Crystal	Space group	Case	Theory	Remark	Heat of formation [eV/atom]
VAsBr	-	2D sheet	DFT (LDA)	doubtful: it includes the strain energy of another functional's geometry	-0.38
Nb2Mo2W2IrPt	P1, No. 1	4/4 superlattice	PET-OMat-S (machine-learned potential)	-	-0.17
TiNbMo2	C2/m, No. 12	-	DFT-PBE	-	-0.07
TaNbW4	Cmme, No. 67	2/2 superlattice	DFT-PBEsol	-	-0.06
MoWN2	P3m1	2 + 2 superlattice	DFT-PBEsol	-	-0.53
MnCoPtNi	Pmmm, No. 47	-	BLYP	-	-0.17
InGaTe2	-	2D sheet	PBEsol+D3	-	-0.21
cubic cesium lead trifluoride	Pm-3m, No. 221	-	SevenNet-l3i5 (machine-learned potential)	-	-2.57
GaSbAl2N2As2	P3m1, No. 156	2/2 superlattice	SCAN	doubtful: it includes the strain energy of another functional's geometry	-0.11
Fe2Co2PdPtNi2	Pmmm	1 + 1 superlattice	revTPSS	doubtful: it includes the strain energy of another functional's geometry	-0.09
Mg2RbAgF6	P4/mmm	1 + 1 superlattice	DFT-PBE	-	-2.87
SnBiSbTe4	-	2D sheet	rev-vdW-DF2	-	-0.17